We ran PET-OMAD, harmonic, on a structure that the potential relaxed and DFT didn't on 1T-TiSe2 in P-3m1 (remark: without LO-TO splitting) and found that its highest Γ-point phonon frequency is 306 cm^-1.
When BIBO (BiB3O6) is calculated with PBE0, the elastic tensor component C33 is 128 GPa, the elastic tensor component C44 is 9.6 GPa and the elastic tensor component C66 is 70.8 GPa.